Computed values

crystal; symmetry; case; theory; remark; γ_surf [J/m^2]
cesium lead iodide(1 1 0) slab; Cmcm; 9.0 Å film; DFT (LDA); doubtful: it includes the strain energy of another functional's geometry; 0.20
CoIrSc2(1 1 0) slab; Fm-3m; 4.4 Å film; DFT-PBEsol; -; 1.81
Y8FeGa2; C2/m; (110) surface, 4.8 Å film; DFT-PBEsol; -; 0.99
Ni3Sr2(11-20) slab; P-3m1; 8.1 Å film; DFT-PBEsol; -; 1.03
Pt3Co(11-20) slab; R-3m; 6.8 Å film; HSE12s; doubtful: it includes the strain energy of another functional's geometry; 2.08
NbTiSi(10-10) slab; P-62m; 17.6 Å film; DFT (LDA); doubtful: it includes the strain energy of another functional's geometry; 2.78
GaRuZrSc(1 1 0) slab; P4mm; 11.5 Å film; rev-vdW-DF2; doubtful: it includes the strain energy of another functional's geometry; 1.85
RbTlCdSe2; C2/m; (010) surface, 8.8 Å film; PET-OMat-S+D3(BJ) (machine-learned potential); -; 0.38
Ti4C3Bi; R-3m; (11-20) surface, 4.7 Å film; DFT-PBEsol; -; 2.61
Zn2Sr(10-10) slab; P63/mmc; 15.0 Å film; SOGGA; doubtful: it includes the strain energy of another functional's geometry; 0.65
Y5Ag; P4/mmm; (101) surface, 13.6 Å film; DFT-HSE06; doubtful: it includes the strain energy of another functional's geometry; 1.10
Cs2UBr6; Fm-3m; (111) surface, 6.4 Å film; DFT-HSE06; doubtful: it includes the strain energy of another functional's geometry; -0.01
Ta3NbP4; Imm2; (100) surface, 8.2 Å film; DFT-r2SCAN; -; 2.64
Mn2ScYCSi2(0 1 0) slab; Cm; 3.7 Å film; DFT-HSE06; doubtful: it includes the strain energy of another functional's geometry; 1.49
CuPd2Zr(1 0 0) slab; I4/mmm; 5.9 Å film; DFT-PBEsol; -; 2.19
monoclinic zinc diarsenide(0 0 1) slab; -; 7.8 Å film; DFT-HSE06; -; 0.58
GeSiC(1 0 0) slab; I-4m2; 10.0 Å film; OFR2; doubtful: it includes the strain energy of another functional's geometry; 1.35
Al2Sc2La(1 0 0) slab; P4/mbm; 8.5 Å film; r²SCAN+D3(BJ)-ATM+SOC; doubtful: it includes the strain energy of another functional's geometry; 1.56
ZrMgSb2(10-10) slab; P-3m1; 14.1 Å film; optB86b-vdW; doubtful: it includes the strain energy of another functional's geometry; 0.95
Sn2CaTe3(1 0 0) slab; Immm; 11.2 Å film; PET-OMat-S (machine-learned potential); -; 0.39
Pd2B(0 1 0) slab; Pnnm; 10.2 Å film; optB88-vdW; doubtful: it includes the strain energy of another functional's geometry; 1.83
TiNd2MgO6(0 1 0) slab; P21/c; 5.6 Å film; SevenNet-0+D3(BJ) (machine-learned potential); -; 1.47
AgS2(0 0 1) slab; Pa-3; 12.2 Å film; vdW-DF-cx; -; 0.51
HfSc2Ca3As6(0 1 0) slab; C2/m; 5.9 Å film; DFT-r2SCAN; -; 1.04
Cd2MgS3(10-10) slab; P-3m1; 9.8 Å film; DFT-PBEsol; -; 0.98
In2AgAu6(1 0 0) slab; P42/mnm; 13.3 Å film; DFT-PBEsol; -; 1.09
In5PAs4(0 1 0) slab; Imm2; 10.7 Å film; DFT-PBEsol; -; 0.56
IrTaCa(1 0 1) slab; P4/nmm; 11.2 Å film; optPBE-vdW; doubtful: it includes the strain energy of another functional's geometry; 1.61
tetragonal yttrium niobate(0 0 1) slab; -; 8.2 Å film; DFT-r2SCAN; -; 1.00
Ga4NiCo2Ir(11-20) slab; R-3m; 10.3 Å film; HISS; doubtful: it includes the strain energy of another functional's geometry; 1.30
Co3AgCu2; P3m1; (11-20) surface, 7.7 Å film; optPBE-vdW; doubtful: it includes the strain energy of another functional's geometry; 1.56
Y5AsSb4(1 0 0) slab; I4/mmm; 6.4 Å film; DFT-HSE06; doubtful: it includes the strain energy of another functional's geometry; 1.24